Task: estimate the r2SCAN meta-GGA result for Mn on the Al site at the Σ3 (112)[1-10] symmetric tilt grain boundary of CsCl-type NiAl (2.49 solute atoms per nm²).
Answer: shortest Mn-Ni distance 2.49 Å, shortest Mn-Al distance 2.54 Å, expansion normal to the boundary, relative to the clean one 0.01 Å and magnetic moment of the Mn solute 3.65 μB